Zr4Ni2Ga5 (P2/m, No. 10) | r²SCAN | plasma frequency: 3.43 eV | root-mean-square Fermi velocity: 4.02 ×10⁵ m/s | bulk resistivity × electron mean free path: 18.2 ×10⁻¹⁶ Ω m² | lowest Drude plasma frequency: 2.61 eV | ħω_p (max): 4.26 eV | resistivity scaling figure of merit ρλ for the best axis: 12.5 ×10⁻¹⁶ Ω m²